First-principles data

Formula, Symmetry, Case, Functional, Remark, Result
tetragonal lithium gallium telluride, #115, -, PBEsol+D3(BJ), doubtful, direction-averaged hole mass m_h (harmonic mean) 0.253 m_0
rhombohedral AsClMgSr, #160, -, PBEsol, doubtful, direction-averaged hole mass m_h (harmonic mean) 0.417 m_0
Al2PBi, I-42d, -, v2-sregTM, -, direction-averaged hole mass m_h (harmonic mean) 0.254 m_0
trigonal Al3GaIn2P6, #157, -, r²SCAN, -, direction-averaged hole mass m_h (harmonic mean) 0.334 m_0
Li4AuNI2, Immm, -, rev-vdW-DF2, doubtful, direction-averaged hole mass m_h (harmonic mean) 0.793 m_0
BaSr2CaS4, P2/m, -, SG4, -, direction-averaged hole mass m_h (harmonic mean) 0.519 m_0
SnGeSi2O8, P2/m, -, LDA, -, direction-averaged hole mass m_h (harmonic mean) 1.303 m_0
monoclinic sodium antimonite, #15, -, PBEsol, -, direction-averaged hole mass m_h (harmonic mean) 0.873 m_0; VRH shear modulus G 22.72 GPa; E_VRH 57.20 GPa; highest phonon frequency at q = 0 for the cell used in the calculation 572.7 cm-1; Voigt-Reuss-Hill Poisson ratio ν_VRH 0.259; isotropic aggregate V_P 3.796 km s⁻¹
Li2PbF6, P-31m, -, r²SCAN, doubtful, direction-averaged hole mass m_h (harmonic mean) 5.516 m_0
GaAl2P2Sb, Imm2, -, LAK, doubtful, direction-averaged hole mass m_h (harmonic mean) 0.260 m_0
tetragonal Mg2SeTe, #129, "SL with (m, n) = (2, 2)", PBEsol, -, direction-averaged hole mass m_h (harmonic mean) 0.487 m_0; VRH shear modulus G 36.43 GPa; E_VRH 89.49 GPa; Voigt-Reuss-Hill Poisson ratio ν_VRH 0.228; isotropic aggregate V_P 4.751 km s⁻¹; polycrystalline shear wave velocity 2.819 km s⁻¹
monoclinic HgMg2Te3, #9, -, LDA, -, direction-averaged hole mass m_h (harmonic mean) 0.261 m_0
tetragonal Ge2Si3Sn, #119, -, OFR2, doubtful: the gap is so narrow that the bands may be inverted, direction-averaged hole mass m_h (harmonic mean) 0.142 m_0
orthorhombic Al2AsO8P, #65, -, r2SCAN+D3(BJ), -, direction-averaged hole mass m_h (harmonic mean) 1.317 m_0
Y2Ga2AlBAs6, C2, -, LDA, doubtful, direction-averaged hole mass m_h (harmonic mean) 1.357 m_0
Ra3SrS4, Cmmm, -, TASK, doubtful, direction-averaged hole mass m_h (harmonic mean) 0.791 m_0
orthorhombic Au2BiCs4P, #38, -, PBEsol, -, direction-averaged hole mass m_h (harmonic mean) 0.868 m_0; VRH shear modulus G 4.86 GPa; E_VRH 13.23 GPa; Voigt-Reuss-Hill Poisson ratio ν_VRH 0.360; isotropic aggregate V_P 1.868 km s⁻¹
cubic LiNbOsPb, #216, -, SCAN, -, direction-averaged hole mass m_h (harmonic mean) 0.462 m_0
La2Hf2O7, C2/m, -, PBEsol, doubtful, direction-averaged hole mass m_h (harmonic mean) 1.740 m_0
orthorhombic CsFeGeKTe4, #23, -, r2SCAN+rVV10, doubtful, direction-averaged hole mass m_h (harmonic mean) 1.175 m_0
Zn4Pb2Se4TeS, Cm, -, LDA, -, direction-averaged hole mass m_h (harmonic mean) 0.844 m_0
AgCuSc2S4, I-42m, -, PBEsol, -, direction-averaged hole mass m_h (harmonic mean) 1.161 m_0; VRH shear modulus G 10.04 GPa; E_VRH 28.79 GPa; second-order elastic constant C11 87.97 GPa; second-order elastic constant C12 77.02 GPa
orthorhombic Al4HfO10Ti, #38, -, AK13, -, direction-averaged hole mass m_h (harmonic mean) 1.268 m_0
trigonal Cd2MgS3, #156, +3.6% equibiaxial strain in (0001), WC, -, direction-averaged hole mass m_h (harmonic mean) 0.419 m_0